Calculated properties

* wurtzite zinc oxide (P6_3mc), As substitutional on O, charge 0, spin 1/2, about Cs symmetry, nucleus: As with 4 Zn at 2.33 to 2.35 Å, part of the defect and with the most spin: DFT-HSE06 (remark: the isotropic part lacks core polarization; in a test radical the isotropic part was over 25% off the all-electron value) principal ⁷⁵As hyperfine value (smallest in size) -279 MHz, principal ⁷⁵As hyperfine value (middle in size) -279 MHz, principal ⁷⁵As hyperfine value (largest in size) 348 MHz
* zinc-blende gallium arsenide, Ga vacancy adjacent to an O substitutional on As, charge 0, spin 1, about Cs symmetry, nucleus: As with 4 Ga at 2.45 to 2.49 Å, 6.77 Å from the atom with the most spin, mean of 2 alike: DFT-HSE06 (remark: the isotropic part lacks core polarization; in a test radical the isotropic part was over 25% off the all-electron value) principal ⁷⁵As hyperfine value (smallest in size) 7.02 MHz, principal ⁷⁵As hyperfine value (middle in size) 7.64 MHz, principal ⁷⁵As hyperfine value (largest in size) 24.6 MHz
* alpha-quartz silica (P3_221), F interstitial adjacent to an As substitutional on Si, charge -1, spin 1/2, about C1 symmetry, nucleus: As with 4 O at 1.77 to 1.86 Å and 1 F at 1.84 Å, part of the defect and with the most spin: DFT-HSE06 (remark: this charge is never the stable one; the isotropic part lacks core polarization; in a test radical the isotropic part was over 25% off the all-electron value) principal ⁷⁵As hyperfine value (smallest in size) 4738 MHz, principal ⁷⁵As hyperfine value (middle in size) 4745 MHz, principal ⁷⁵As hyperfine value (largest in size) 5034 MHz